[DFT (r2SCAN)] ordered Sc0.25Al0.75N (#221): formation energy per atom = -1.5 eV atom⁻¹
[DFT (PBEsol)] Al6GaN7 (#160), silicon at the aluminum position (SiAl) (site 4 of 6), dopant: Si, 16.7%: calculated maximum gap around the Fermi energy = 1.704 eV, calculated E_gap (HOMO-LUMO) = 0.000 eV
[DFT (PBE)] (11-20)-oriented EuGe2-type barium disilicide surface, d_slab = 4.1 Å: surface energy = 0.6 J m⁻²
[PET-OMat-S (machine-learned potential)] As2BaMnNb (#119): lowest zone-center optical phonon frequency (negative if imaginary) = 81.97 cm^-1
[HSE06@PBE] (11-20)-oriented ordered Mg0.5Zn0.5O surface (#156), d_slab = 4.9 Å: calculated energy gap = 4.0 eV; vs expt.: Mg0.5Zn0.5O (alloy): band gap 4.5 eV (film, metastable solid solution)
[PBE0@PBE] wurtzite Si0.5Ge0.5: calculated energy gap = 1.6 eV; vs expt.: Si0.5Ge0.5 (alloy, amorphous): optical gap 1.43 eV (film, hydrogenated a-Si,Ge:H, about 50 at.% Ge, magnetron sputtered, Tauc plot)
[optB88-vdW] Pb2ScTaO6 (lead scandium tantalate) (#38), neutral interstitial scandium (Sc_i), relative to the pure elements, supercell of 30 atoms (remark: doubtful): formation enthalpy = 0.9 eV
[DFT (PBEsol)] BiCu (#194): density of electronic states g(E) within roughly 0.2 eV on either side of the Fermi level = 0.398 states/eV per atom, average electron speed at the Fermi level = 8.931 10⁵ m/s